Calculated properties

Ba2YPdO6 [Fm-3m], Zr substituting for Y, 1 in 4 | DFT-r2SCAN | density of states within about 0.4 eV of the Fermi energy 0.653 states/eV per atom